DFT results

| Crystal | Symmetry | Case | Functional | Mean transverse strain [%] |
|---|---|---|---|---|
| TaNb₂C₃ | R32, No. 155 | ε_[0001] = +1.5%, uniaxial | PBEsol | -0.288 |
| 1T-VTe₂ | P3̄m1, No. 164 | ε_[0001] = +3%, uniaxial | PBE+D3(BJ) | -0.644 |
| BaSrTi₂O₆ | P4/mmm, No. 123 | ε_[001] = -0.5%, uniaxial | PBE | 0.127 |
| Ti₄ZnPbC₂ | P6̄m2, No. 187 | ε_[112̄0] = -1%, uniaxial | PBE | 0.213 |